r²SCAN gives B2 MnV a B0 of 89 GPa.